Computed values

## β-phase Si3N4(0001), clean and reconstructed, one impact of a neutral 25 eV Ar atom, incident along the normal, on a line that passes 0.67 Å from N 0.5 Å below the top and 1.64 Å from Si 0.9 Å below the top, slab at 0 K, at the moment of the greatest force on the projectile
PBEsol on r²SCAN geometries results
remark: not checked against measurements; one trajectory, not a mean
relative potential energy (reference: substrate at rest, projectile far from the surface): 8.30 eV

## hydrogen-terminated silicon (100) in the 2×1 reconstruction (one H at each end of every dimer), one impact of a neutral 50 eV Ar atom, incident at 75° from the normal, on a line that passes 1.98 Å from H 1.4 Å above the top and 1.01 Å from H 1.4 Å above the top, slab at 0 K, at the moment of the greatest force on the projectile
RPBE on r²SCAN geometries results
remark: not checked against measurements; one trajectory, not a mean
relative potential energy (reference: substrate at rest, projectile far from the surface): 2.65 eV

## silanol-bearing (4.9 single SiOH per nm²) α-cristobalite SiO2(101) given 2.5 HCl per nm², one impact of a neutral 50 eV Ar atom, incident along the normal, aimed at a point 0.1 Å from the highest Si atom, on a line that passes 1.16 Å from H 0.5 Å above the top and 0.81 Å from O 0.1 Å below the top, slab at 0 K, at the moment of the greatest force on the projectile
r²SCAN results
remark: not checked against measurements; one trajectory, not a mean
relative potential energy (reference: substrate at rest, projectile far from the surface): 12.18 eV